Computed values

| Formula | Symmetry | Theory | Remark | Result |
|---|---|---|---|---|
| MoCu5 | Cmmm, no. 65 | EAM (force field) | doubtful: it relaxed to a cell whose proportions differ from the given one's by over 8% | G_VRH 35.07 GPa; aggregate Young's modulus Y (VRH) 96.72 GPa; isotropic Poisson ratio (VRH) 0.379; polycrystalline longitudinal sound velocity 4.589 km s⁻¹; vt (polycrystal) 2.025 km s⁻¹; Debye temperature from elastic constants 286.6 K |
| Ti2RuNi2Ag5 | P4/mmm, no. 123 | PET-OMat-S (machine-learned potential) | - | G_VRH 37.55 GPa; aggregate Young's modulus Y (VRH) 101.9 GPa; C11 161.3 GPa; C12 80.26 GPa; C13 106.6 GPa; C33 158.3 GPa |